Calculated properties

| Compound | Space group | Case | Functional | Remark | Result |
|---|---|---|---|---|---|
| In4ScAlAs2N4 | P3m1 | - | PET-MAD-S 1.6 (machine-learned potential) | - | GH 29.68 GPa; modulus of elasticity (Hill average) 80.94 GPa; single-crystal elastic constant C11 128.7 GPa; single-crystal elastic constant C12 76.65 GPa; single-crystal elastic constant C13 77.81 GPa; single-crystal elastic constant C33 179.7 GPa |
| AgPdMg2 | No. 123 | substitutional Pb impurity at the Ag site, 1 in every 8 substituted | vdW-DF2 | doubtful: it includes the strain energy of another functional's geometry | energy of substitution 0.93 eV |
| MnS | No. 36 | substitutional Se impurity at the S site, 1 in every 16 substituted | r2SCAN+rVV10 | - | theoretical widest band gap in the vicinity of the Fermi level 2.306 eV; theoretical energy gap between occupied and unoccupied states 2.306 eV |
| half-Heusler TiPtGe | F-43m | neutral Pt vacancy, 24-atom cell, from the pure elements | DFT-PBE | - | energy of formation 3.15 eV |
| Sn2ZrPtS8 | - | sheet | hybrid DFT (HSE06) | doubtful: it includes the strain energy of another functional's geometry | mixing energy relative to isostructural SnPtS4 and SnZrS4 sheets 29.22 meV/atom |
| CoIrRu | No. 156 | - | MACE-MPA-0 (machine-learned potential) | - | enthalpy of formation 0.10 eV per atom |
| TiCu2Cs2Se4 | No. 132 | substitutional Pt impurity at the Cu site, 1 in every 8 substituted | DFT-PBE | doubtful: the moment doesn't fit the electron count, so bands are partly filled on this k-mesh | net spin magnetic moment per cell 0.778 μ_B; maximum local spin moment 0.279 μ_B |
| Bi3Sb3SeTe8 | P1 | neutral Se-on-Te antisite (site 1 of 8), 30-atom cell, from the pure elements | PBE+D3 | doubtful: it includes the strain energy of another functional's geometry | energy of formation -0.23 eV |
| Sc4YN5 | No. 166 | substitutional Si impurity at the N site (site 1 of 3), 1 in every 15 substituted | DFT-PBE | doubtful: it includes the strain energy of another functional's geometry | energy of substitution 6.25 eV |
| SnO | Pmn21 | sheet, 4 layers | DFT (LDA) | - | cleaving energy 0.32 J/m² |
| Zr2Hf3N5 | No. 166 | neutral Zr vacancy defect, supercell size: 30 atoms | DFT-PBEsol | - | density of states N(E) averaged over approximately EF ± 0.4 eV 0.268 states/eV per atom |
| Ba2N | R-3m | (10-11) surface, 10.1 Å film | rev-vdW-DF2 | - | density of states N(E) averaged over approximately EF ± 0.2 eV 0.522 states/eV per atom |
| Be4Mg2P3N | No. 8 | (010) face, 3.5 Å thick film | vdW-DF-cx | - | valence band maximum below the vacuum level 5.34 eV |
| Al2Se3 | No. 9 | (010) face, 13.4 Å thick film | PBE0@PBE | - | valence band maximum below the vacuum level 7.06 eV |
| Si6Ge5C | No. 1 | - | DFT-PBEsol | - | D_calc 3.723 g/cm3; average nearest-neighbor distance 2.190 Å; lattice parameter a 5.647 Å; lattice parameter b 7.528 Å; length of lattice vector c 12.65 Å; average bond length from Ge to its 4 closest atoms 2.418 Å |
| WVN2 | No. 44 | - | DFT-PBE | - | density of states N(E) averaged over approximately EF ± 0.4 eV 0.488 states/eV per atom |
| Li3LaCSe | P3m1 | (11-20) surface, 8.1 Å film | AM05 | - | conduction band minimum below the vacuum level 1.56 eV |
| Al2GaIn3N6 | No. 8 | - | DFT-PBE | - | lattice parameter a 12.38 Å; lattice parameter b 3.347 Å; length of lattice vector c 8.028 Å |
| In3Se2S | No. 8 | two-dimensional crystal, number of layers: 1 | vdW-DF2 | - | valence band maximum below the vacuum level 6.22 eV |
| InBr3 | C2/m | sheet, 2 layers | LAK | - | theoretical electronic band gap 3.68 eV |
| Mo2Se2STe | - | sheet | DFT-PBE | doubtful | conduction band minimum below the vacuum level 3.63 eV |
| Ti2CuS4 | No. 141 | substitutional Al impurity at the Cu site, 1 in every 4 substituted | PET-OMAD-S (machine-learned potential) | - | energy of substitution -0.71 eV |
| ZnCd3S2Se2 | No. 160 | - | PBE+D3 | - | theoretical electronic band gap 0.83 eV |
| Ge2ScSbTe5 | Cm | (010) surface, 11.9 Å film | DFT-PBEsol | - | average nearest-neighbor distance 2.778 Å; film thickness (nucleus to nucleus) 9.521 Å; minimum atomic pair distance r_min 2.735 Å |
| Al4AsP3 | No. 215 | - | DFT-PBEsol | - | enthalpy of formation -0.53 eV per atom |
| SnSiO4 | No. 31 | (100) face, 4.5 Å thick film | PBE+D3(BJ) | doubtful: the gap is so narrow that the bands may be crossed or inverted | theoretical min. direct gap 0.027 eV |
| Cd2Zn2Se3Te | Cm | (010) surface, 8.4 Å film | PBE0@PBE | - | theoretical electronic band gap 3.14 eV |
| P | Cmce | As substituting for P, 1 in 24 | r2SCAN+rVV10 | doubtful: it includes the strain energy of another functional's geometry | energy of substitution 0.13 eV |
| SrPtGe3 | I4mm | (100) surface, 6.7 Å film | PET-OMat-S (machine-learned potential) | - | surface energy γ 0.67 J/m² |
| Ga2AlP3 | I-4m2 | Mg substituting for Ga, 10% Mg | DFT-PBEsol | - | lattice parameter a 3.877 Å; length of lattice vector c 16.32 Å; mean dopant-site bond length (CN = 4) 2.482 Å; relative change in volume per atom 1.153 % |
| AlInSc3N5 | No. 107 | - | DFT (LDA) | - | volume per atom 10.7 Å³ per atom |
| thorite (ThSiO4) | - | (110) face, 10.1 Å thick film | DFT (LDA) | doubtful: it includes the strain energy of another functional's geometry | surface energy γ 1.36 J/m² |